{"compound": "amorphous oxide of In and Zn in the atomic ratio 1:5", "system": "nearest metal to an H on metal at an O vacancy holding one H (charge +1)", "method": "HSE06 ΔSCF on r2SCAN geometries", "remark": "not checked against measurements; a learned potential made the glass; some sites include a lasting rearrangement of the glass", "1σ spread of the Zn 2p core-level binding-energy shift over 18 sites where that atom is Zn [eV]": 0.20}
{"compound": "hydroxyl-terminated bixbyite In₂O₃(111) with 3.4 bridging OH groups per square nanometer", "system": "O atom (in C2H6InO; bonded to C and In; accepting an H bond from O) of the adsorbed product of the step O-InMe2* + H2O2 → O-InMe(OMe)* + H2O (earlier: InMe3 binds at O-H and loses Me as CH4), surface coverage 0.56 nm⁻²", "method": "r2SCAN ΔSCF on r2SCAN+rVV10 geometries", "remark": "its lab check passed, but had no case like this; the product may have lower forms", "O 1s binding energy (referenced to the vacuum level of the adsorbate-free surface, calibrated to one measured line) [eV]": 535.35, "O 1s CLS relative to the substrate component [eV]": 1.48, "O 1s BE shift from the substrate line (initial-state part only) [eV]": 0.21, "relaxation contribution to the O 1s chemical shift with respect to the substrate peak [eV]": 1.27}
{"compound": "amorphous indium gallium zinc oxide with an atomic ratio of In:Ga:Zn = 3:1:1", "system": "Ga atom (bonded to 4 O; to 5 O without the defect; 3.98 Å from the defect) at interstitial H (charge -1; as H on metal; nearest metals Ga at 1.8 Å, In at 1.9 Å, Zn at 3.0 Å, In at 3.4 Å and In at 3.4 Å)", "method": "HSE06 on r2SCAN geometries", "remark": "such values missed their lab check; a learned potential made the glass; usually not the lowest form at this charge", "⁷¹Ga C_Q [MHz]": -14.1}
{"compound": "H_i near the Si₃N₄/Al₀.₂₅Ga₀.₇₅N interfaces (polar faces of Al₀.₂₅Ga₀.₇₅N)", "system": "2.0 Å into the amorphous Si3N4 from interface 2, the N face, (000-1), of Al0.25Ga0.75N against Si3N4, bonded to 1 N at charge +1, bonded to 1 N at charge -1, Fermi level at the VBM of Al0.25Ga0.75N, against H2 molecules", "method": "HISS", "remark": "one site in one model; the defect moves or rebonds away from this site; not checked against measurements", "defect formation energy E_f for q = +1 [eV]": -3.83}
{"compound": "pristine (10-10) face of GaN", "system": "ordered monolayer of the carboxylic acid C5H10O2 (R-COOH → RCOO* + H*, R = butyl, H* on a surface anion), packing density 3.04 molecules/nm², 1 per supercell", "method": "r2SCAN+rVV10 on rev-vdW-DF2 geometries", "remark": "not checked against measurements", "SAM formation energy per molecule vs the unfunctionalized surface and gas-phase precursor (negative if exothermic) [eV]": -4.02}
{"compound": "freestanding (111)-oriented film of R3-phase HfO₂ (5 cation layers thick)", "system": "a × b × c = 5.1 × 5.1 × 5.1 Å for indexing, each face covered with 1 HF per 44 Å² surface cell, faces identified by the polarization of the as-cut slab", "method": "one-shot HSE06 on r2SCAN+rVV10 orbitals and geometries", "remark": "not checked against measurements; the film left that phase as it relaxed, and what it became depends on the search; sensitive to the arrangement of H; the k-mesh can miss a band edge", "ionization energy I at the face with positive polarization charge [eV]": 8.41, "IE of the P⁻ face [eV]": 8.40, "electron affinity of the positive polar surface [eV]": 2.15, "electron affinity (negative polarization face) [eV]": 2.15, "calculated E_gap (counting any surface states) [eV]": 6.25}
{"compound": "atomic H on Rh(211) pre-covered by 1,1,1,5,5,5-hexafluoropentane-2,4-dionate at 2.2 per nm²", "system": "1.78 nm² cell, hfac: hexafluoroacetylacetonate", "method": "rev-vdW-DF2", "remark": "this method missed its lab check on clean surfaces; the layer rearranges into a lower form than its reference; the search may have missed a lower arrangement of the layer; the clean surface's cell may differ in width", "E_ads − E_ads(clean surface), positive if weaker [eV]": 0.11}
{"compound": "titanium monosilicide (TiSi)", "space_group": "Pnma", "system": "Fe at the Ti position", "method": "optB86b-vdW on r2SCAN geometries", "remark": "not checked against measurements", "Fe impurity formation energy, referenced to bulk Fe and bulk Ti [eV]": 2.19}